Calculated properties

When Mg₂RbCsF₆ (#225) is calculated with DFT (r2SCAN), the volume is 14.0 Å³/atom.

When Cs2BeSiO4 (Imm2) is calculated with r2SCAN+rVV10, the volume is 17.6 Å³/atom.

We ran r2SCAN+U on MnSr₄O₅ (#2) and found that its volume is 17.1 Å³/atom.

When Li₇Si₂B₂ (#166) is calculated with DFT (PBE), the volume is 12.8 Å³/atom.

When Tl2GeBr4Cl2 (Imm2) is calculated with r2SCAN+rVV10, the volume is 28.1 Å³/atom.

We ran r2SCAN+U+rVV10 on PtCoRb₂Cl₆ (#123) and found that its volume is 23.9 Å³/atom.

When CrTlKCl₄ (#4) is calculated with r2SCAN+rVV10, the volume is 27.1 Å³/atom.

We ran hybrid DFT (HSE06) on CsBrF₄ (#123) and found that its volume is 24.9 Å³/atom.